PBEsol, fully quasi-harmonic gives Dy2AlSi2 (Immm) a mean linear thermal expansion at 300 K in the full quasi-harmonic approximation by PBEsol of 10.8 10⁻⁶/K.
DFT (PBEsol) predicts that Th4Ge3 (I-43d, cubic) has a mean linear thermal expansion at 300 K in the full quasi-harmonic approximation by PBEsol of 8.7 10⁻⁶/K, a share of the other modes' expansion at 300 K that stiffening modes cancel, by PBEsol of 0.0 % and a mismatch with 8 × 10⁻⁶/K of the mean linear thermal expansion from 300 to 1000 K by PBEsol of 0.8 10⁻⁶/K.
PBEsol, fully quasi-harmonic predicts that BeSi2As2 (I-4m2, tetragonal) has a mean linear thermal expansion at 300 K in the full quasi-harmonic approximation by PBEsol of 4.0 10⁻⁶/K.
DFT (PBEsol) predicts that Gd3Co7Ni2B6 (Cmmm, orthorhombic) has a mean linear thermal expansion at 300 K in the full quasi-harmonic approximation by PBEsol of 8.2 10⁻⁶/K and a share of the other modes' expansion at 300 K that stiffening modes cancel, by PBEsol of 2 %.
DFT (PBEsol) predicts that SmPaC2 (R-3m) has a mean linear thermal expansion at 300 K in the full quasi-harmonic approximation by PBEsol of 7.0 10⁻⁶/K, a share of the other modes' expansion at 300 K that stiffening modes cancel, by PBEsol of 0.0 % and an absolute value of the mean linear thermal expansion at 300 K by PBEsol of 6.8 10⁻⁶/K.
PBEsol, fully quasi-harmonic gives Ta2CrB2 (P4/mbm, tetragonal) a mean linear thermal expansion at 300 K in the full quasi-harmonic approximation by PBEsol of 5.0 10⁻⁶/K.
DFT (PBEsol) predicts that MoMnB2 (Amm2, orthorhombic) has a mean linear thermal expansion at 300 K in the full quasi-harmonic approximation by PBEsol of 5.2 10⁻⁶/K and a share of the other modes' expansion at 300 K that stiffening modes cancel, by PBEsol of 0.0 %.
DFT (PBEsol) gives Hg4SbTe3 (P-43m) a mean linear thermal expansion at 300 K in the full quasi-harmonic approximation by PBEsol of 6.8 10⁻⁶/K and a share of the other modes' expansion at 300 K that stiffening modes cancel, by PBEsol of 50 %.